Compound & Space group & Case & Theory & Remark & Result \\
\hline
GeMn$_3$Nb$_2$ & R$\bar{3}$m & - & SOGGA & - & formation energy -0.34 eV/atom \\
Au$_3$GaInSb & - & (100)-cut slab, approximately 8 Å thick, indexed in the ordered unit cell, with Cd on the outermost In sites & SG4 & - & DOS within ~0.2 eV of E$_F$ 0.246 states/eV per atom \\
CrMnO$_6$Y$_2$ & P2$_1$/c & - & PBEsol+DMFT & not the ground state & largest lasting magnetic moment of any d shell in the paramagnetic regime 3.843 μB; max. instantaneous d moment 3.925 μB \\
PdPtRhTi & P$\bar{1}$ & - & GGA-PBEsol & - & DOS within ~0.4 eV of E$_F$ 0.621 states/eV per atom; G$_{Hill}$ 122.3 GPa; Young's modulus (Voigt–Reuss–Hill average) 314.9 GPa; ν (Hill average) 0.287; longitudinal acoustic velocity (polycrystalline average) 5.580 km s⁻¹; transverse acoustic velocity v$_T$ in polycrystalline form 3.051 km s⁻¹ \\
AlAsGaSb & R3m & (11$\bar{2}$0) surface plane, film thickness 8.4 Å & HSE & doubtful: it includes the strain energy of another functional's geometry & surface energy σ 0.57 J/m² \\
MgTe$_4$Y$_2$ & C2/m & (010) surface plane, film thickness 10.6 Å & rSCAN & - & electron affinity 3.86 eV \\
GdFe2B2 & I4/mmm & - & HSE & - & DOS within ~0.2 eV of E$_F$ 0.313 states/eV per atom; spin polarization P close to the Fermi level -28.17 %; largest local spin magnetic moment μ$_{spin}$ 7.088 μB \\
Ca2Sc2Sb2P & I4/mmm & neutral Ca vacancy, 35-atom cell & HSE & - & DOS within ~0.4 eV of E$_F$ 0.357 states/eV per atom \\
NiPt$_2$Zn & P4/mmm & Co replacing Ni (Co$_{Ni}$), 1/8 substitution & GGA-PBEsol & doubtful: the cells may be in different spin or electronic states, so their differences needn't come from the stated change & ΔE$_{sub}$ 0.34 eV \\
Pb$_2$SeTe & I4$_1$/amd & (100) surface plane, film thickness 15.7 Å & BLYP & doubtful: it includes the strain energy of another functional's geometry & surface energy σ 0.02 J/m² \\
In2Si2O7 & Fd-3m & Pb substituting for In, 1 in 8 & r²SCAN & - & ΔE$_{sub}$ 3.22 eV \\
PbSSe$_2$Sn$_2$ & I4/mmm & (110) surface plane, film thickness 14.8 Å & r²SCAN & - & ionization energy 3.91 eV \\
BIn$_2$P$_3$ & I$\bar{4}$m2 & (100) surface plane, film thickness 3.7 Å & GGA-PBEsol & - & ionization energy 4.57 eV \\
AsP$_2$Y$_4$ & P2$_1$/m & Zr replacing Y (Zr$_{Y}$) (next to 4 P), 1/16 substitution & rev-vdW-DF2 & - & DOS within ~0.4 eV of E$_F$ 0.592 states/eV per atom \\
AuHf$_4$Pt$_3$ & Pm & - & DFT-LDA & - & DOS within ~0.4 eV of E$_F$ 0.676 states/eV per atom \\
Ir$_4$MgY & F$\bar{4}$3m & Pt replacing Ir (Pt$_{Ir}$), 3.12% Pt doping & r²SCAN & - & cell parameter a 7.439 Å; avg. dopant–NN distance (6 neighbors) 2.664 Å; change in cell volume per atom 0.140 % \\
ZrV2 & P63/mmc & (10-10) surface, 8.9 Å film & HSE & doubtful: it includes the strain energy of another functional's geometry & surface energy σ 1.87 J/m² \\
FePd$_6$W & P4/mmm & neutral missing W atom (v$_{W}$), 32 atoms/cell & r²SCAN & - & DOS within ~0.4 eV of E$_F$ 0.609 states/eV per atom; spin polarization P close to the Fermi level -35.14 %; net μ$_{spin}$ per cell 18.67 μB; largest local spin magnetic moment μ$_{spin}$ 3.677 μB \\
eulytite (bismuth orthosilicate) & - & - & SevenNet-0 (machine-learned potential) & - & formation energy -2.07 eV/atom \\
B2 ruthenium monosilicide & - & Cr replacing Ru (Cr$_{Ru}$), 1/16 substitution & TASK & doubtful & DOS within ~0.4 eV of E$_F$ 0.167 states/eV per atom \\
Cr$_2$V$_3$W$_3$ & Immm & (010) surface plane, film thickness 10.7 Å & HSE & - & computed band-gap energy 0.00 eV \\
Al$_6$NiRu$_3$ & Amm2 & neutral missing Al atom (v$_{Al}$) (site 1 of 6), 30 atoms/cell & r²SCAN & - & average outward displacement of the defect's nearest neighbors -0.011 Å; maximum displacement of a host atom from its unrelaxed position 0.158 Å \\
LaMgSn & P4/nmm & neutral missing La atom (v$_{La}$), 24-atom simulation cell, with respect to the elemental phases & HSE & doubtful: it includes the strain energy of another functional's geometry & ΔE$_f$ 2.45 eV \\
Na$_2$SSe & P6$_3$mc & - & DFT-LDA & - & transverse acoustic velocity v$_T$ in polycrystalline form 2.196 km s⁻¹; Θ$_D$ (elastic) 260.5 K \\